First-principles data

## aq. reaction producing H2O + Si(OH)2(SiH3)(SnH3) from H2O2 + SiH(OH)(SiH3)(SnH3), 1 mol dm⁻³ in pure water, undissociated forms, no explicit solvent
ωB97M-V/SMD//B3LYP-D4 results
remark: checked against only a few measurements
Gibbs free energy of reaction at 25 °C: -431.6 kJ mol⁻¹
reaction electronic energy: -448.4 kJ mol⁻¹

## monoclinic hafnia, interstitial H atom adjacent to a missing Hf atom, minimum-energy configuration at every charge state
HSE06 results
remark: not checked against measurements
relaxation volume for q = -3, EF at the VBM: 6.6 Å3
relaxation volume in charge state -3 with the Fermi level at the conduction band minimum: 6.4 Å3
strain derivative of the defect formation energy, dE_f/dε, for biaxial tension in the (001) plane, q = -3, EF at the VBM: -180 meV/%
first derivative of the defect formation energy with respect to tensile strain, [100] uniaxial stress, q = -3, Fermi level pinned at the top of the valence band: -155 meV/%

## diamond (carbon), substitutional Re, defect charge -1, carrier-phonon scattering not included
r2SCAN + T-matrix and Boltzmann transport results
remark: this method missed its lab check on dopants that give free carriers
n_defect for a 10% reduction in κL at room temperature: 1.1e+18 cm⁻³
n_defect for a 50% reduction in κL at room temperature: 1.6e+19 cm⁻³

## formation of MoOBr* and Br* from MoOBr2* on the Mo/N-terminated β-Mo2N(001) slab
r2SCAN+rVV10//rev-vdW-DF2 results
remark: this method puts whole depositions too far uphill
surface reaction energy ΔE, each adsorbate in its own cell: -1.00 eV

## wurtzite AlN with 4.17% Ca and 2.08% Ta on the cation sublattice, no applied stress, one SQS realization with cell contents Al45Ca2TaN48
PBEsol results
remark: the same calculation in r2SCAN+rVV10 missed its lab check
k_t²: 8.9 %

## gas-phase reaction Al(N(CH3)2)2(acac) → Al(N(CH3)2)(acac) + N(CH3)2, acac: acetylacetonate
ωB97M-V//PBE0-D3(BJ) results
remark: not checked against measurements
reaction enthalpy at 298 K: 364.9 kJ mol⁻¹

## surface reaction AlHF_ads → AlF_ads + H_ads on single-crystal W(110)
rev-vdW-DF2 results
r(Al···H) of the scissile bond in the transition structure: 2.10 angstrom
ν‡ (magnitude of the imaginary frequency, fixed slab): 460 cm-1
q_ads(TS), net Bader charge: 0.20 e
ZPVE correction to the forward barrier height: -0.06 eV

## gas-phase dissociation ZnEtCl → ZnCl + C2H5
B2GP-PLYP-D3(BJ)//ωB97X-D3(BJ) results
remark: not checked against measurements
bond dissociation energy D_0: 2.89 eV

## a-Si3N4 with 4.3 NH2/nm² and 4.3 NH/nm², reaction N-H* + Mo(PhEt)2 → N-Mo(PhEt)(PhEt·H)* (Mo(PhEt)2 = bis(ethylbenzene)molybdenum), 1.16 nm² surface unit cell, gas-phase pressure of 10 Pa
transition-state theory on rev-vdW-DF2//r2SCAN+rVV10 results
remark: this method missed its lab check on sticking probabilities; a lower path may exist; a structure isn't fully relaxed; crowded by its periodic images; its edge-sharing tetrahedra may be unusually reactive; one patch of a glass that a learned potential made; the product can fall back, so it assumes a further step that takes 1 s; the slab has a lower form; with estimated vibrations
log10 of net reaction events per site per second at 150 °C, disregarding competing reactions: -20.6
log10 of net reaction events per site per second at 250 °C, disregarding competing reactions: -19.7
log10 of net reaction events per site per second at 350 °C, disregarding competing reactions: -19.1
log10 of net reaction events per site per second at 450 °C, disregarding competing reactions: -18.7

## corundum (aluminum oxide), native O interstitial adjacent to a C-for-Al substitution, minimum-energy configuration at every charge state
HSE06 results
remark: not checked against measurements
ΔE_form at ε_vol = -1.5% (hydrostatic), q = -1, EF at VBM: 358 meV
ΔE_form at ε_vol = +1.5% (hydrostatic), q = -1, EF at VBM: -362 meV
ΔE_form (-2% biaxial strain, (001) plane, q = -1, EF at VBM): 947 meV
ΔE_form (+2% biaxial strain, (001) plane, q = -1, EF at VBM): -1167 meV
formation enthalpy change of the defect in charge state -1 with uniaxial loading along [100] to -1% strain, preferred orientation, Fermi energy at the valence-band edge: 100 meV
formation enthalpy change of the defect in charge state -1 with uniaxial loading along [100] to +1% strain, preferred orientation, Fermi energy at the valence-band edge: -252 meV

## individual Sb atom on the (111) surface of Ag
r2SCAN+rVV10 results
nearest-neighbor Ag distance at the saddle point of the minimum-barrier hop: 2.65 angstrom
saddle-point height over the outermost atom of the clean surface, lowest-energy hopping path: 2.03 angstrom
Bader charge at the saddle point of the lowest-barrier hop: 0.03 e
size of the adatom's Hirshfeld spin moment at the activated state of the easiest hop: 0.00 Bohr magnetons

## two-layer stack of HfS2 over GaS in parallel orientation with interlayer slip from AbbA BcA to AbbA CaB, atomic planes listed from the bottom, A/B/C for anions, layers strained to share one in-plane unit cell
optB86b-vdW results
remark: not checked against measurements
lattice parameter a: 3.602 angstrom
change in the electrostatic potential rise from the vacuum below to the vacuum above: 66.7 mV
switchable 2D polarization (half the absolute change in out-of-plane dipole moment per unit area): 0.295 pC/m

## aqueous cleavage of the Si-O bond of Si(OPO(OH)2)(OSiH3)2-OSiH3 (a cluster model of SiO2) by HF, 3 additional explicit H₂O, etchant at 1 mol L⁻¹, associative reaction path
LC-ωPBE-D3(BJ)/SMD//B3LYP-D4 results
remark: this method missed its lab check
product-complex free energy at 25 °C, referenced to the free reactants: -10.5 kJ mol⁻¹

## TiSi2 (Fddd), O migration by the interstitial mechanism, with a the shortest axis and c the longest, at the highest saddle for diffusion within the (010) plane, O next to 2 Si and 1 Ti
r2SCAN results
Bader charge on O: -1.58 e
O Bader volume: 10.2 Å3

## metal–ferroelectric–metal stack (P4mm PbTiO3 (001) film, IrAl (001) electrodes with Ir termination, short-circuited), 16 cation planes thick, ending in TiO2 below and PbO above, CsCl-type IrAl strained to fit the film, abrupt single-domain model
r2SCAN+rVV10 results
remark: not checked against measurements; the electrode is strained by up to 8.3%; carriers spilled into the film in r2SCAN+rVV10, so barriers and fields reflect a pinned band edge, not the interface; such voltages were far off in lab checks, mostly with the wrong sign
built-in potential difference at zero D field (electron SBH, top minus bottom): 0.47 V

## the gas-phase reaction SiI(CH3)3 → C2H6 + SiICH3
rev-vdW-DF2//PBE0-D3(BJ) results
remark: not checked against measurements
reaction enthalpy at 298 K: 219.2 kJ mol⁻¹

## W adatom on a free-standing 1T-SnS2 monolayer containing a single top-layer S vacancy
r2SCAN+rVV10 results
remark: not checked against measurements; may not be converged
Eb for penetration through the sheet, from the most stable site: 3.52 eV

## single missing O atom in a stack of amorphous ZrO2 between two Pt(111) electrodes, 2.1 Å from the outermost atomic plane of the electrode at interface 2, coordinated by 1 Pt and 3 Zr, 9.9×10¹³ cm⁻²
PBEsol results
remark: one site in one model; includes a wider rearrangement of the stack; not checked against measurements
E_f(EF,electrode) relative to molecular O2: 2.61 eV
energy cost of moving oxygen from this site to an interstitial site deep in the electrode (negative when favourable): 3.68 eV
O transfer energy from this site to the nearer interface (negative = favourable): 1.24 eV

## elementary step Al(CH2CHCH2)I* → Al(CH2CHCH2)* + I* at the Al/Rh-terminated (110) surface of RhAl
harmonic transition-state theory on rev-vdW-DF2 results
remark: this method missed its lab check on barriers; DFT didn't follow the whole path
log10 k_fwd (s⁻¹) at 200 °C: 11.8
log10 k_fwd (s⁻¹) at 300 °C: 12.0
log10 k_fwd (s⁻¹) at 400 °C: 12.1
log10 of the site-normalized backward rate constant in s⁻¹ at unit coverages, 300 °C: 8.8

## surface reaction CHCH(O)CHC_ads → CCHCH(C)O_ads + H_ads on single-crystal Ru(0001)
harmonic transition-state theory on r2SCAN+rVV10//rev-vdW-DF2 results
remark: the same calculation in rev-vdW-DF2 missed its lab check on barriers
log10 k_fwd (s⁻¹) at 200 °C: 10.4
log10 k_fwd (s⁻¹) at 300 °C: 10.9
log10 k_fwd (s⁻¹) at 400 °C: 11.3
log10 of the site-normalized backward rate constant in s⁻¹ at unit coverages, 300 °C: 7.1

## amorphous SiO2 with 4.1 OH per nm², surface O atom (bonded to Si, and to Hf of the adsorbate; 0.7 Å below the adsorbate-free surface's top heavy atom; one of 2 alike) beside the adsorbed product of the step O-H* + O-Hf(MeCp)2(OMe)* → (O)2Hf(MeCp)2* + MeOH (earlier: Hf(MeCp)2Me(OMe) binds at O-H and loses Me as CH4), coverage 0.69 per nm²
r2SCAN ΔSCF on r2SCAN+rVV10 geometries results
remark: its lab check passed, but had no case like this; one small patch, and a learned potential made the glass; the surface is metastable, as it has a lower form; the product may have lower forms
O 1s core-level binding energy (CLBE, from the surface's pre-adsorption vacuum level, aligned to one measured peak): 536.47 eV
O 1s binding energy shift relative to the substrate peak: -1.73 eV
initial-state contribution to the O 1s core-level shift relative to the substrate peak: -1.03 eV
final-state contribution to the O 1s core-level shift relative to the substrate peak: -0.70 eV

## bare a-InGaZnO4, Cl atom (bonded to Si, and to Zn of the surface) of intact adsorbed SiCl4, at a coverage of 0.86/nm²
HSE06 ΔSCF on r2SCAN+rVV10 geometries results
remark: its lab check passed, but had no case like this; one small patch, and a learned potential made the glass; at best metastable, as a reacted form is lower
Cl 2p3/2 core-level binding energy (CLBE, from the surface's pre-adsorption vacuum level, aligned to one measured peak): 205.64 eV

## 3C-silicon carbide, missing C atom, 3C polytype, charge +1, spin 1/2, about Cs symmetry, nucleus: Si with 4 C at 1.88 to 1.89 Å, 3.03 Å from the atom with the most spin, mean of 4 alike
PBEsol on HSE06 geometries results
remark: not a gapped ground state in this method; the isotropic part lacks core polarization
isotropic HFCC of ²⁹Si: -4.14 MHz
silicon-29 dipolar hyperfine coupling constant (A∥ − A_iso)/2: -0.58 MHz

## gaseous Me2S2, name: dimethyl disulfide
r2SCAN-D4//ωB97X-D3(BJ) results
remark: this method's mean absolute error is over its lab check's limit
IP_vert: 8.66 eV
EA_ad: 0.26 eV

## amorphous InGaO_x (In/Ga = 2/1), In atom (neighbours O at 2.12, 2.12, 2.13, 2.21 and 2.21 Å; nearest metal In at 3.15 Å; 2.12 Å from the defect) at an O vacancy (charge +1; the missing O was bonded to 2 In and 1 Ga; nearest metals In at 1.8 Å, In at 2.1 Å, Ga at 2.6 Å, Ga at 3.2 Å and Ga at 3.4 Å)
HSE06 on r2SCAN geometries results
remark: a learned potential made the glass; this form is never the stable one in HSE06
s-channel spin population in the atom's projector augmented-wave sphere: 0.017 electrons
l = 1 projected spin population in the atom's PAW augmentation sphere: 0.023 electrons
d spin density integrated over the atom's PAW sphere: 0.011 electrons

## gaseous SiF2(NEtMe), name: (ethylmethylamido)difluorosilicon
CCSD(T)//ωB97X-D3(BJ) results
remark: not checked against measurements
adiabatic ionization potential: 6.97 eV
vertical EA: 0.91 eV
EA_ad: 1.79 eV
vertical electron detachment energy of the anion: 2.69 eV

## PdSbSe (P213), r2SCAN structure
r2SCAN results
average carrier speed at the Fermi level: 4.45 ×10⁵ m/s

## an O vacancy near the interface of orthorhombic Hf0.5Zr0.5O2(100) on amorphous SiO2, 0.3 Å into the orthorhombic Hf0.5Zr0.5O2 from interface 2, at a site bonded to 1 Hf + 1 Si + 1 Zr
HISS results
remark: one site in one model; the same calculation in HSE06 missed its lab check
position of the 0/-1 level above the valence-band top of orthorhombic Hf0.5Zr0.5O2: 5.80 eV
position of the -1/-2 level above the valence-band top of orthorhombic Hf0.5Zr0.5O2: 6.24 eV

## gaseous EtCOMe, name: 2-butanone
binary-encounter-Bethe (BEB) theory on Hartree-Fock orbitals with an ωB97M-V threshold results
remark: not checked against measurements
kiz (Maxwellian, Te = 2 eV): 1.6e-16 m³/s
kiz (Maxwellian, Te = 3 eV): 1.4e-15 m³/s
kiz (Maxwellian, Te = 5 eV): 1.1e-14 m³/s
kiz (Maxwellian, Te = 10 eV): 6.5e-14 m³/s

## uncovered (111) face of copper, surface Cu atom (bonded to H and 9 Cu; level with the adsorbate-free surface's top heavy atom; one of 3 alike) beside the adsorbed product of the step EtSH → SEt* + H* (EtSH dissociates at a bond to H), at a coverage of 1.14/nm²
r2SCAN on r2SCAN+rVV10 geometries results
remark: the product may have lower forms
Bader effective charge of copper in the ground state: 0.07 e
Bader charge on core-ionised Cu, counting the hole's positive charge: 0.56 e
CLS_max − CLS_min for Cu 2p3/2 over like atoms (initial state): 0.11 eV

## Ir(cyclo[CCHCHCHCH])(C2H4)2 adsorbed on Al/Ir-terminated IrAl(110)
rev-vdW-DF2 results
closest Ir(ads)–Al(surf) contact: 2.45 angstrom
shortest bond between an Ir atom of the adsorbate and an Ir atom of the surface: 2.73 angstrom
closest C(ads)–Ir(surf) contact: 2.17 angstrom
closest C(ads)–Al(surf) contact: 2.09 angstrom
longest Ir–C bond in the adsorbed species: 2.23 angstrom
length of the longest C-C bond within the adsorbed species: 1.50 angstrom

## isolated Rh⁰–W⁰ atom pair, state: lowest found, ratio: interaction energy / unscreened nuclear repulsion energy
scalar-relativistic r2SCAN results
remark: not checked against measurements; lacks spin-orbit coupling, which matters here
screening function at an interatomic distance of 1.8 Å: -4.83e-05
screening function at an interatomic distance of 2 Å: -0.000132